First-principles data

With HSE06 on r2SCAN+rVV10 geometries, we obtain for an unsupported 3-cation-layer Hf0.5Zr0.5O2 (-111) slab cleaved from the monoclinic P21/c phase (Hf and Zr in alternate planes, in-plane lattice relaxed, with areas as cut, bare) (remark: this method missed its lab check; the k-mesh can miss a band edge) an ionisation potential from the bulk valence band maximum averaged over the two faces of 7.90 eV.
With HSE06 on r2SCAN+rVV10 geometries, we obtain for a polar o-phase (Pca21) ZrO2 (111) film with 3 layers of metal ions and vacuum on both sides (polar axis c, with 4 H2O taken up on each face and 1 × (H⁺ taken off on the positive face and H⁺ added on the negative face) per 46 Å² cell) (remark: this method missed its lab check; some molecules are loosely bound and turn easily; sensitive to the arrangement of H; the k-mesh can miss a band edge) an ionisation energy from the bulk band edge (polarisation's positive face) of 6.87 eV and an IE from the bulk valence band edge (P⁻ face) of 6.23 eV.
Calculations on an unsupported 6-cation-layer HfO2 (010) slab cleaved from the monoclinic P21/c phase (in-plane lattice relaxed, with areas as cut, bare) with r2SCAN+rVV10 (remark: the same calculation in HSE06 missed its lab check; the k-mesh can miss a band edge) yield an ionisation potential from the bulk valence band maximum averaged over the two faces of 8.25 eV.